Calculated properties

Crystal  Space group  System  expt.  Functional  Remark  Result
Ta5Nb4Ru  P4/mmm  (101) surface, 9.5 Å film  -  HSE06 hybrid DFT  -  work function 3.47 eV
FeCo2Pt  I-4m2  -  -  PET-OMat-S (machine-learned potential)  -  volume 12.4 Å³/atom
CdI2 (cadmium iodide)  -  point defect V_Cd⁰ in a sheet, 36 atoms per supercell  -  DFT-LDA  doubtful: the moment doesn't fit the electron count, so bands are partly filled on this k-mesh  net spin moment of the cell 1.531 μB; largest spin moment on one atom 0.167 μB
Mg2GeSiO6  P21/c  neutral Si-on-Mg antisite, 40-atom cell  -  HSE06 hybrid DFT  -  calculated widest gap near the Fermi level 3.685 eV; calculated gap between filled and empty levels 2.153 eV
Pd2NiAu(11-20)  R-3m  4.1 Å slab  -  DFT (PBEsol)  -  work function 4.93 eV
RbCrS2O8  P-3  point defect Se_S, sublattice concentration 1/6  -  PBEsol+U  -  net spin moment of the cell 9 μB; largest spin moment on one atom 2.893 μB
In3SeF7  -  point defect Br_F (site 1 of 3) in a sheet, sublattice concentration 1/21  -  r2SCAN meta-GGA  doubtful  ionization potential 7.88 eV
YScAs2O8  I-4m2  point defect V_As⁰ (site 2 of 2), 36 atoms per supercell  -  r2SCAN meta-GGA  -  mean outward shift of the defect site's first shell of neighbours -0.342 Å; largest shift of a host atom 0.768 Å
Hf2MnRh  P4/mmm  -  -  DFT (PBEsol)  -  density of states within about 0.2 eV of the Fermi level 0.277 states/eV per atom; shear modulus (Hill average) 80.71 GPa; Young's modulus (Hill average) 212.4 GPa; elastic constant C11 334.1 GPa; elastic constant C12 113.4 GPa; elastic constant C13 124.3 GPa
B4P3Sb  Amm2  point defect Sb_i⁰, 64 atoms per supercell  -  HSE06 hybrid DFT  doubtful: a label or description may not fit the structure that was computed  calculated widest gap near the Fermi level 0.602 eV
Fr2AsOF5  I4mm  -  -  r2SCAN meta-GGA  -  lattice constant a 6.380 Å; lattice constant c 9.631 Å
TaNb2  -  (001)-oriented slab, with a thickness of about 10 Å  -  HSE06 hybrid DFT  -  density of states within about 0.2 eV of the Fermi level 0.621 states/eV per atom
BaGa4Al3  P4/mmm  -  -  HSE06 hybrid DFT  -  elastic constant C33 129.4 GPa; elastic constant C44 47.48 GPa; Poisson's ratio (Hill average) 0.227
SrHfIr2Al  I-4m2  point defect V_Sr⁰, 25-atom supercell, elemental reference states  -  DFT-LDA  doubtful: it includes the strain energy of another functional's geometry  formation energy 3.87 eV
ZrRuCo4  F-43m  -  -  DFT (PBEsol)  -  volume 12.4 Å³/atom
MgTi2Sn  P4/mmm  point defect Au_Mg, sublattice concentration 1/8  -  DFT-LDA  -  density of states within about 0.4 eV of the Fermi level 1.070 states/eV per atom
Zr4Co7Ge6  Im-3m  neutral Ge vacancy, 34-atom cell, from the pure elements  -  r2SCAN+rVV10  doubtful: it includes the strain energy of another functional's geometry  formation energy 3.19 eV
LaLu5IrTe2  Amm2  -  -  MACE-MPA-0 (machine-learned potential)  -  volume 26.6 Å³/atom
RbB2NbO6  Pmn21  point defect Mo_Nb, sublattice concentration 1/4  -  r2SCAN meta-GGA  -  net spin moment of the cell 0.999 μB
Ni2Ge (dinickel germanide)  P63/mmc  point defect Mg_Ge, sublattice concentration 1/12  -  r2SCAN meta-GGA  -  density of states within about 0.4 eV of the Fermi level 0.554 states/eV per atom
InGa2Sb3(110)  Cmc21  13.0 Å slab  -  HISS+SOC  -  calculated band gap 1.23 eV
Pb4Sn3S7  Cm  point defect Sn_Pb⁰ (site 3 of 4), 42 atoms per supercell  -  r2SCAN meta-GGA  -  mean outward shift of the defect site's first shell of neighbours -0.050 Å; largest shift of a host atom 0.051 Å
Mn5NiS8  I-4m2  point defect Zn_Mn (4-fold site), sublattice concentration 1/10  -  DFT (PBEsol)  -  lattice constant a 6.727 Å; lattice constant c 9.505 Å; mean distance from the doped site to its 4 nearest neighbours 2.251 Å; change in volume per atom 0.891 %
In2SnS(110)  I-42d  6.6 Å slab  -  MS0  -  electron affinity 4.13 eV
Ni3Cu4  I4/mmm  point defect V_Ni⁰ (next to 8 Cu and 4 Ni), Ni-rich environment, 35 atoms per supercell  -  MACE-MPA-0 (machine-learned potential)  -  formation energy 1.19 eV
Ru2BiO6  P-31m  point defect V_O⁰, 27 atoms per supercell  -  DFT-LDA  -  density of states within about 0.4 eV of the Fermi level 0.716 states/eV per atom
Hg2Zn4S3Se3  P1  point defect V_Zn⁰ (site 1 of 4), 24-atom supercell, elemental reference states  -  HSE06 hybrid DFT  doubtful: it includes the strain energy of another functional's geometry  formation energy 4.40 eV
VWAl(11-20)  P3m1  8.7 Å slab  -  r2SCAN meta-GGA  -  density of states within about 0.2 eV of the Fermi level 0.846 states/eV per atom
In7N2P2Sb3  R3m  point defect V_In⁰ (site 5 of 7), 42-atom supercell, elemental reference states  -  HSE06 hybrid DFT  doubtful: it includes the strain energy of another functional's geometry  formation energy 1.35 eV
CaMg6Y2(10-10)  P6/mmm  15.6 Å slab  -  optB88-vdW  -  work function 3.84 eV
Nb8As3P5  Amm2  Si substituting for P (site 4 of 4), 1 in 10  -  r2SCAN+D3(BJ)-ATM  -  substitution energy 1.74 eV
GaSb  R-3m  (10-11) surface, 11.1 Å film  GaSb (cubic, F-43m): work function 4.76 eV (300 K)  DFT (PBEsol)  -  work function 4.42 eV